Simulation summary

crystal, space group, functional, remark, "energy of mixing ΔE_mix (reference states: Ni2GeSi and Ir2GeSi, both in space group Pmm2) [meV per atom]"
orthorhombic Ir3NiGe2Si2, Fmm2, r²SCAN, doubtful: the cell and its end members may not have kept one structure, 3.357